compound  case  theory  remark  ICOHP(Cl-Al), mean for added Cl bonded to 1 Al [eV]  mean Cl-Al bond order (ICOBI) for added Cl bonded to 1 Al
AlN(10-10) passivated by one OH on each outermost Al and one H on each outermost N, with 6.5 HCl per nm² adsorbed  simulation cell with a 0.93 nm² cross-section parallel to the surface  r2SCAN+rVV10  a rebuilt layer, which a real surface needn't reach; from a provisional projection; the starting surface has a lower form  -6.50  0.76